Simulation summary

Q: What does HSE06 on r2SCAN geometries give for InGaZnO$_{4}$ (R3m) containing 3.1×10²¹ cm⁻³ of Pb_Ga defects (25% of Ga sites) (Ga/Zn layer-ordered crystal, periodic neutral dopants, pristine r2SCAN cell, no SOC) (remark: not checked against measurements; unreliable, as the coarse k-mesh may polarize the carriers falsely; its carriers are neither clearly free nor bound)?
A: The magnetic moment per impurity atom is 0.93 Bohr magnetons, the local magnetic moment of Pb is 0.29 Bohr magnetons and the magnetization on the sites adjacent to Pb is 0.52 Bohr magnetons.

Task: estimate the PBEsol on r2SCAN geometries result for one impact of a neutral 35 eV Ar atom on amorphous SiO$_{2}$ with 1.4 free OH groups per nm² (incidence along the surface normal, lateral distance 0.34 Å to the O atom 0.6 Å below the top and 1.46 Å to the Si atom 1.2 Å below the top, slab temperature 0 K) (remark: not checked against measurements; one trajectory, not a mean; a learned potential made the glass).
Answer: lasting energy change of the relaxed slab holding the Ar and whatever left it, at rest, relative to the untouched slab and the free projectile 2.40 eV

Q: What does PBEsol give for a lanthanum-for-gallium substitution (LaGa) in wurtzite GaN (space group P6$_{3}$mc) (charge state +1, 1 unpaired electron) (remark: rough, as its electronic state depends on the k-points; sensitive to a small gap between the defect's levels)?
A: The on-site IFC of La (softest axis) is 14.6 eV/Å², the intermediate principal on-site spring constant k$_{mid}$ of lanthanum is 14.7 eV/Å² and the largest eigenvalue of the on-site force-constant matrix of La is 18.4 eV/Å².

Task: estimate the HSE06 on r2SCAN+rVV10 geometries result for (Sr, Ti) co-doped layered hexagonal AlN with 12.5% Sr and 12.5% Ti on the cation sites, layers held flat (zero external stress, random alloy modelled by one Al$_{36}$Sr$_{6}$Ti$_{6}$N$_{48}$ SQS) (remark: not checked against measurements).
Answer: ΔE relative to wurtzite 211.1 meV per formula unit

Q: What does r²SCAN give for an In atom (with a share of the trapped electrons; neighbours O at 2.11, 2.13, 2.16 and 2.40 Å; nearest metal In at 2.86 Å; 1.75 Å from the defect) at an O vacancy with one H 3.2 Å away (charge -1; as H on metal; the missing O was bonded to 4 In; the metals nearest to the vacant site are In at 1.8 Å, In at 1.8 Å, In at 2.4 Å, In at 3.8 Å and In at 3.8 Å) in amorphous In-Ga oxide (In:Ga = 3:1) (remark: a learned potential made the glass; metals trap two of the electrons, and in HSE06 such forms are almost never as stable as charge +1)?
A: The defect-induced increase in the s-electron population of the atom's sphere is 0.11.

Task: estimate the HSE06 result for wurtzite GaN co-doped with Ca (4.17% of cation sites) and Ge (4.17% of cation sites) (zero external stress, random alloy modelled by one Ga$_{44}$Ca$_{2}$Ge$_{2}$N$_{48}$ SQS) (remark: not checked against measurements).
Answer: thickness-mode electromechanical coupling coefficient kt² 1.8 %

Task: estimate the PBEsol + Landauer transport result for H at the Σ5 CSL twist boundary on the (001) plane of fcc Cu (interstitial, 3.13 solute atoms/nm²) (remark: the same calculation in r2SCAN missed its lab check on pure metals' clean boundaries; may not be converged).
Answer: excess specific resistance relative to the clean boundary 0.068 fΩ m²

Q: What does RPBE at r2SCAN's lattice give for a silicon–nitrogen defect pair (SiY–NO) in cubic Y$_{2}$O$_{3}$ (charge +1, C1 symmetry, local vibrational mode: the highest of 5, shared by the defect's Si and N) (remark: its lab check passed, but had no case like this)?
A: The harm. freq. is 752 cm⁻¹.

Task: estimate the HSE06 result for the oxygen vacancy with an added chlorine atom near the interface of SiO$_{2}$ deposited on the polar faces of GaN (SiO$_{2}$/GaN interface #1 (Ga-polar, (0001)), 0.7 Å on the amorphous SiO$_{2}$ side) (remark: one site in one model; this method missed its lab check).
Answer: Fermi contact coupling of 69Ga at the atom carrying the most spin, charge state 0 3321.0 MHz

Task: estimate the r²SCAN result for Bi interface diffusion at the Cu(111) ∥ Ru(0001) CSL interface (13:12 coincidence cell, rotation angle 16.1°, Ru strained by -2.7% and -2.7%) (remark: this method missed its lab check; an idealized interface).
Answer: relative energy of substitutional Bi, referenced to the most stable Bi state there 0.00 eV and energy of the Bi_Cu–V_Cu pair relative to the most stable Bi state there 0.17 eV

Task: estimate the PBE0-D3(BJ) on r2SCAN+rVV10 geometries result for the reaction S-S + HCl → S-Cl + H-S of one molecule with one S-S bond in GeS$_{2}$ in non-crystalline form (one bond, 2.05 Å, low-TS site, attacked S: 1 S, 1 Ge, leaving S: 1 S, 1 Ge, at 100° to the bond) (remark: a learned potential made the glass; the attacked bond doesn't fully break).
Answer: calculated E$_{g}$ (supercell, Γ, product state) 3.19 eV

Q: What does HSE06 on r2SCAN geometries give for an O atom (of a hydroxyl; neighbours Zn at 2.07 Å (which has 5 O), Zn at 2.07 Å (5 O), Zn at 2.11 Å (4 O); H at 0.969 Å; 0.97 Å from the defect) at interstitial H (charge -1; as a hydroxyl; nearest metals Zn at 2.4 Å, Zn at 2.5 Å, Zn at 2.6 Å, Zn at 2.6 Å and Zn at 2.8 Å) in amorphous gallium-zinc oxide (1:5 Ga:Zn) (remark: such values missed their lab check; a learned potential made the glass; it may ionize in a larger cell; metals trap two of the electrons, and in HSE06 such forms are almost never as stable as charge +1; includes a lasting rearrangement of the glass)?
A: The ¹⁷O NMR quadrupolar coupling parameter C_Q is -6.12 MHz and the electric field gradient asymmetry parameter is 0.38.

Task: estimate the r2SCAN+rVV10 result for a t-HfO$_{2}$ (101) slab in vacuum (P42/nmc, 5 cation layers) (indexed with a = 3.6 Å, b = 3.6 Å, c = 5.2 Å, O adatoms in a peroxo configuration, 4 per 45 Å² cell on each face) (remark: not checked against measurements; it may have no barrier to the lower form; only metastable; the k-mesh can miss a band edge).
Answer: electron affinity measured from the bulk E$_{C}$ to the mean of the two surface vacuum levels 3.04 eV

Task: estimate the harmonic transition-state theory on rev-vdW-DF2 result for fluorine loss from adsorbed MoF$_{6}$ (MoF$_{6}$* → MoF$_{5}$* + F*) on the Mo/Si-terminated (110) slab of tetragonal MoSi$_{2}$ (remark: this method missed its lab check on barriers; DFT didn't follow the whole path).
Answer: log₁₀ of the forward rate constant k$_{f}$ (s⁻¹) at 200 °C 10.9, log₁₀ of the forward rate constant k$_{f}$ (s⁻¹) at 300 °C 11.2, log₁₀ of the forward rate constant k$_{f}$ (s⁻¹) at 400 °C 11.4, log₁₀(k_−1/s⁻¹), reverse step, per site with θ = 1 for each reacting adsorbate, T = 300 °C -3.8 and log10 of the reaction probability per gas-surface collision at 300 °C 0.0

Q: What does r²SCAN give for an interstitial cobalt atom (Co$_{i}$) in paratellurite (TeO$_{2}$) (remark: this charge state isn't settled)?
A: The d$_{NN}$(Co–O) at q = +4 is 1.75 Å, the d$_{NN}$(Co–O) at q = +3 is 1.86 Å, the d$_{NN}$(Co–O) at q = +2 is 1.96 Å, the d$_{NN}$(Co–O) at q = 0 is 1.92 Å, the d$_{NN}$(Co–O) at q = -2 is 1.98 Å and the d$_{NN}$(Co–O) at q = -3 is 1.90 Å.

Task: estimate the r2SCAN+rVV10 result for the clean Mo(211) surface after uptake of 6.2 S atoms/nm² (0.97 nm² surface cell) (remark: r2SCAN+rVV10's magnetism here may be an artefact; this method missed its lab check on level shifts).
Answer: work function 4.74 eV and Φ(modified) − Φ(unmodified) 0.54 eV

Q: What does r2SCAN+rVV10 give for the band of the symmetric W-O stretch of O bonded to Mo and two W (mixed with the Mo-O stretch of O bonded to Mo and two W; one mode per cell) at the reacting site before the step MoO2Cl* → MoO2* + Cl* (earlier: MoO2Cl2 dissociates at its bond to Cl) on bare W(110) (1.1 nm² cell) (remark: not checked against measurements; other bonds also changed, which the equation doesn't show)?
A: The IR intensity per cell with the field normal to the surface is 1.4 km/mol.

Q: What does r²SCAN give for a vacancy–sodium defect pair (VF–NaCa) in CaF$_{2}$ (space group Fm$\bar{3}$m) (lowest-energy configuration for each charge state) (remark: not checked against measurements)?
A: The relaxation volume of the defect with charge 0 is -0.6 Å³, the formation energy sensitivity to equibiaxial tensile strain in the (001) plane for the defect with charge 0, ∂E$_{form}$/∂ε is 5 meV/%, the strain derivative of the defect formation energy for uniaxial stress along [110] (tensile strain positive), charge state 0, minimum over defect orientations is -1 meV/% and the strain derivative of the defect formation energy for uniaxial stress along [110] (tensile strain positive), charge state 0, maximum over defect orientations is 4 meV/%.

Task: estimate the HISS result for gallium interstitial close to the amorphous HfO$_{2}$/amorphous In$_{3}$GaZn$_{2}$O$_{8}$ interface (2.6 Å into the amorphous In3GaZn2O8 from interface 2, bonded to 4 O at charge +3, Fermi level at the VBM of amorphous In3GaZn2O8, against α-Ga) (remark: one site in one model; includes a wider rearrangement of the stack; a hybrid's energy for a metal is a doubtful reference; not checked against measurements).
Answer: formation energy, charge state +3 -9.32 eV

Q: What does PBEsol ΔSCF on r2SCAN geometries give for an yttrium–chlorine defect pair (YAl–ClO) in alpha-Al$_{2}$O$_{3}$ (charge +1, atom: Cl with 3 Al at 2.14 to 2.24 Å, 1 Y at 2.54 Å and 6 O at 2.69 to 2.76 Å, part of the defect) (remark: such values missed their lab check, which had only other elements)?
A: The Cl 2p core-level binding energy shift relative to substitutional Cl on the O site in charge state +1 is -0.26 eV.

Task: estimate the HSE06 + a hydrogenic model with r2SCAN's band mass result for a sulfur-for-arsenic substitution (SAs) in Ga$_{7}$AlAs$_{8}$ (space group F$\bar{4}$3m) (ordered alloy, 16e, local environment 1Al+3Ga, average bond 2.45 Å) (remark: spin-orbit coupling matters here, and is left out; this method missed its lab check).
Answer: (0/+1) thermodynamic transition level above the valence band edge 1.48 eV and (0/+1) thermodynamic transition level below the conduction band edge 0.00 eV

Q: What does RPBE//r2SCAN+rVV10 give for the ligand transfer F* + BCl3 → Cl* + BFCl2, which hands Cl to the added Zr atom (originally bonded to 6 F) on β-ZrF$_{4}$(100) with one added ZrF$_{4}$ unit (1.54 nm² surface cell) (remark: not checked against measurements)?
A: The energy of the most strongly bound state found relative to the separated reactants is 0.15 eV and the ΔE$_{r}$ from the lowest-energy bound state found to the separated products is -0.32 eV.

Task: estimate the transition-state theory on r2SCAN+rVV10 result for the reaction Sb(CH3)3(g) → Sb(CH3)2* + CH3* (dissociative adsorption; Sb(CH3)2 goes to the As atom and CH3 to the Al atom) at two bonded surface atoms (bare Al and bare As) on AlAs(110) (clean surface) (1.36 nm² supercell) (remark: this method missed its lab check on barriers; a higher saddle may lie on the way).
Answer: log10 of the gas-surface reaction rate per available site (s⁻¹) at a reactant partial pressure of 1 Torr and 400 °C -1.6, log10 of the gas-surface reaction rate per available site (s⁻¹) at a reactant partial pressure of 1 Torr and 550 °C -1.1, log10 of the gas-surface reaction rate per available site (s⁻¹) at a reactant partial pressure of 1 Torr and 700 °C -0.6, log10(k/s⁻¹) from the adsorbed state at 400 °C 1.7, log10(k/s⁻¹) from the adsorbed state at 550 °C 3.8 and log10(k/s⁻¹) from the adsorbed state at 700 °C 5.2

Q: What does LAK on r2SCAN geometries give for an O atom (bonded to 2 In and 1 Zn; to 2 In and 2 Zn without the defect; 2.44 Å from the defect) at an O vacancy (charge +2; the missing O was bonded to 2 In and 2 Zn; nearest metals Zn at 1.9 Å, In at 1.9 Å, Zn at 2.0 Å, In at 2.5 Å and Zn at 3.0 Å) in amorphous indium-zinc oxide (1:2 In:Zn) (remark: such values missed their lab check; a learned potential made the glass)?
A: The ¹⁷O NMR quadrupolar coupling parameter C_Q is 3.78 MHz.

Q: What does r2SCAN with HSE06 band edges + a hydrogenic model with r2SCAN's band mass give for a gadolinium-for-strontium substitution (GdSr) in cubic SrTiO$_{3}$ (space group Pm$\bar{3}$m) (remark: the host's gap is unsure; this method missed its lab check; 4f levels left out)?
A: The (0/+1) thermodynamic transition level above the valence band edge is 3.33 eV and the (0/+1) thermodynamic transition level below the conduction band edge is 0.00 eV.

Q: What does PBEsol give for Y/Ta co-substituted Pca2₁ HfO$_{2}$ (Y on 6.25% of cation sites, Ta on 6.25% of cation sites) (0% biaxially strained (001) film, disorder represented by a single Hf$_{28}$Y$_{2}$Ta$_{2}$O$_{64}$ SQS, concerted polarization flip via Pbcm as the oxygens pass between cations from one side of their plane to the other) (remark: not checked against measurements)?
A: The polarization reversal barrier is 164.6 meV per formula unit, the E$_{reversed}$ − E$_{initial}$ (dopants fixed in place) is 0.0 meV per formula unit and the half of the polarisation reversal 2P_s along the c-axis is 67.9 μC/cm2.

Q: What does r²SCAN give for a strontium–lanthanum defect pair (SrHf–LaZr) in HfZrO$_{4}$ (space group Pc) (polar orthorhombic, layer-by-layer Hf/Zr ordering on (001), defect charge -1)?
A: The O Bader charge averaged over 3 atoms located 4.1 Å from the center of the defect is -1.33 e.

Q: What does LAK on r2SCAN geometries give for a Zn atom (bonded to 4 O and 1 H; to 4 O without the defect; 2.08 Å from the defect) at an O vacancy with one H 3.7 Å away (charge -1; as H on metal; the missing O was bonded to 2 Ga and 1 Zn; the metals nearest to the vacant site are Zn at 1.4 Å, In at 1.9 Å, Zn at 2.3 Å, Ga at 3.0 Å and Zn at 3.3 Å) in a-In–Ga–Zn–O with cation ratio In:Ga:Zn = 1:1:2 (remark: such values missed their lab check; a learned potential made the glass; metals trap two of the electrons, and in HSE06 such forms are almost never as stable as charge +1)?
A: The C_Q(⁶⁷Zn) is -13.3 MHz.

Q: What does PBE0-D3(BJ) on r2SCAN+rVV10 geometries give for the reaction Ta-N + HCl → Ta-Cl + H-N of one molecule with one Ta-N bond in Ta$_{3}$N$_{5}$ in non-crystalline form (single 1.89 Å bond picked for low TS energy, attacked Ta 5-fold coordinated by N, leaving N 3-fold coordinated by Ta with its other bonds at 93° and 172° to this one) (remark: the same calculation in r2SCAN+rVV10 missed its lab check on reaction energies; a learned potential made the glass; other bonds change too; the search is unsure in glasses with a metal; the molecule splits at another bond first; the attacked bond doesn't fully break)?
A: The ΔE$_{rxn}$ (vs. free molecule + empty glass, negative = favourable) is -0.08 eV.

Q: What does r2SCAN-D4//ωB97X-D3(BJ) give for the gas-phase ion-pair formation e⁻ + PdCl2(cod) → PdCl(cod)⁺ + Cl⁻ + e⁻ (cod: 1,5-cyclooctadiene) (remark: not checked against measurements)?
A: The thermochemical threshold E$_{th}$(0 K) is 6.44 eV.

Q: What does PBEsol give for the band of the bend of SiH bonded to Ge and two Si (2 modes per cell) at the reacting site after the step AsH3(g) → AsH2* + H* (at two bonded surface atoms (bare Ge and bare Ge)) on H-terminated Si(110) (apart from the reaction site) (cell area 1.3 nm²) (remark: the product may have lower forms)?
A: The intensity-weighted harmonic frequency ΣI_iω_i/ΣI_i is 591 cm⁻¹.

Task: estimate the HSE06 ΔSCF on r2SCAN geometries result for an O atom (neighbours Ga at 1.84 Å (which has 4 O), Ga at 1.87 Å (5 O), Ga at 1.89 Å (6 O)) in amorphous indium-gallium oxide (1:2 In:Ga) (quenched sample no. 6, free of defects) (remark: not checked against measurements; a learned potential made the glass).
Answer: O 1s XPS binding energy shift vs. the mean over O atoms in the defect-free film -0.48 eV